First-principles data

We ran r2SCAN+rVV10 with HSE06 band edges on monolayer WTeS stacked on monolayer MoTe2 (remark: this method failed a lab check: barrier for holes) and found that its Ev(bottom layer) - Ev(top layer) is 0.868 eV.

We ran r2SCAN+rVV10 with HSE06 band edges on monolayer MoSTe stacked on monolayer Mo0.75W0.25S2 (remark: this method failed a lab check: barrier for holes) and found that its Ev(bottom layer) - Ev(top layer) is -1.35 eV.

We ran r2SCAN+rVV10 with HSE06 band edges on CdCl2 on WSTe (remark: this method failed a lab check: barrier for holes) and found that its Ev(bottom layer) - Ev(top layer) is 4.33 eV.

When monolayer Bi2Se3 stacked on monolayer SnS2 is calculated with r2SCAN+rVV10 with HSE06 band edges (remark: this method failed a lab check: barrier for holes), the Ev(bottom layer) - Ev(top layer) is -1.02 eV.

We ran r2SCAN+rVV10 with HSE06 band edges on monolayer WTeS stacked on monolayer PdS2 (remark: this method failed a lab check: barrier for holes) and found that its Ev(bottom layer) - Ev(top layer) is -0.184 eV.

When monolayer InOCl stacked on monolayer Mo0.5W0.5Te2 is calculated with r2SCAN+rVV10 with HSE06 band edges (remark: this method failed a lab check: barrier for holes), the Ev(bottom layer) - Ev(top layer) is 3.77 eV.

When monolayer Mo0.5W0.5S2 stacked on monolayer WTe2 is calculated with r2SCAN+rVV10 with HSE06 band edges (remark: this method failed a lab check: barrier for holes), the Ev(bottom layer) - Ev(top layer) is 1.28 eV.

We ran r2SCAN+rVV10 with HSE06 band edges on monolayer In2Se3-tet stacked on monolayer MoSe2 (remark: this method failed a lab check: barrier for holes) and found that its Ev(bottom layer) - Ev(top layer) is -0.127 eV.

When HfSe2 on PtSSe is calculated with r2SCAN+rVV10 with HSE06 band edges (remark: this method failed a lab check: barrier for holes), the Ev(bottom layer) - Ev(top layer) is -0.152 eV.

When monolayer PtTeS stacked on monolayer GaGeTe is calculated with r2SCAN+rVV10 with HSE06 band edges (remark: unreliable, as it has next to no gap; this method failed a lab check: barrier for holes), the Ev(bottom layer) - Ev(top layer) is 0.741 eV.

When In2Se3-oct on MoO3 is calculated with r2SCAN+rVV10 with HSE06 band edges (remark: unreliable, as it has next to no gap; this method failed a lab check: barrier for holes), the Ev(bottom layer) - Ev(top layer) is -2.54 eV.

When monolayer MoTe2 stacked on monolayer GeH is calculated with r2SCAN+rVV10 with HSE06 band edges (remark: this method failed a lab check: barrier for holes), the Ev(bottom layer) - Ev(top layer) is -0.0303 eV.

We ran r2SCAN+rVV10 with HSE06 band edges on monolayer LaOCl stacked on monolayer GaTe (remark: this method failed a lab check: barrier for holes) and found that its Ev(bottom layer) - Ev(top layer) is 2.45 eV.

When monolayer WSSe stacked on monolayer SnS2 is calculated with r2SCAN+rVV10 with HSE06 band edges (remark: this method failed a lab check: barrier for holes), the Ev(bottom layer) - Ev(top layer) is -2.11 eV.

We ran r2SCAN+rVV10 with HSE06 band edges on monolayer ZrNI stacked on monolayer In2Se3-tet (remark: this method failed a lab check: barrier for holes) and found that its Ev(bottom layer) - Ev(top layer) is -0.0932 eV.

When monolayer WSi2N4 stacked on monolayer Bi2Se3 is calculated with r2SCAN+rVV10 with HSE06 band edges (remark: this method failed a lab check: barrier for holes), the Ev(bottom layer) - Ev(top layer) is -0.626 eV.